compound, space group, case, theory, remark, result
Al3Zr, I4/mmm, "Al interstitial, D0_23 structure", RPBE, the same calculation in r2SCAN missed its lab check on diffusion in compounds, "migration barrier in the basal plane 0.71 eV; activation enthalpy of diffusion perpendicular to c, ΔHf + ΔHm, at stoichiometry and 300 °C 2.91 eV"
diffusion of the Al vacancy along the coincidence interface of Al3Sc(111) with Ta-terminated WC-type TaN(0001), -, "matched at 1:4 surface cells, rotated by 0°, TaN strained by -1.6% and -1.6%", PBEsol, the same calculation in r2SCAN missed its lab check; an idealized interface, "energy barrier to migration along [10-1] 1.10 eV; energy barrier to migration along [-12-1] 1.10 eV; excess migration barrier over bulk for the easiest direction 0.11 eV; migration barrier in the easiest direction minus the bulk's, plus the segregation energy 0.40 eV"